Calculated properties

Within r2SCAN+rVV10, monoclinic C4H10N2O10Zn (space group C2/c, monoclinic) is found to have an effective hole mass 16° away from the [10−1] direction of 6.9 m_e, an effective hole mass 2° away from the [101] direction of 9.7 m_e and a m*h,b of 12 m_e.
monoclinic InSiTe3 (space group C2/m, monoclinic) was studied in r2SCAN+rVV10, where its hole mass 3° off the a-axis equals 0.41 m_e, its m*h,b equals 0.45 m_e and its m* of holes at 3° from the normal to (001) equals 1.9 m_e.